formula, space group, case, functional, remark, electronic DOS in a window of about ±0.4 eV centered on the Fermi energy [states/eV per atom], spin polarization ratio near the Fermi energy [%], net spin magnetisation per cell [μ_B], largest single-site spin moment (m_max) [μ_B]
Co2B, I4/mcm, "Au substituting for Co, 1 in 16", hybrid DFT (HSE06), doubtful: the cell isn't fully relaxed, 0.186, 13.66, 21.95, 1.918
A15 trimolybdenum silicide, -, "Si-site Cr (Cr_Si), 1 in 8", hybrid DFT (HSE06), -, 0.398, 2.83, 3.652, 3.298